Computed values

Formula; Space group; Case; Theory; γ_surf [J m⁻²]
CuO₄Y₂(311) surface; #64; -; DFT-r2SCAN; 1.10
GaInO₅Sn(10-1) surface; #10; -; DFT-r2SCAN; 0.98
O₆PbTi₂(110) surface; #60; -; DFT-r2SCAN; 1.04
Sb₂Sn₂Te₅(0001) surface; #164; -; r²SCAN+rVV10; 0.16
MgHgZn2Se4; I-42m; (103) surface; r²SCAN+rVV10; 0.59
La₃PtSn₃(001) surface; #12; -; DFT-r2SCAN; 0.78
B₂FeY(101) surface; #62; -; DFT-r2SCAN; 1.62
NdMg5Ni; Cmcm; (130) surface, no spin; DFT-PBEsol; 0.87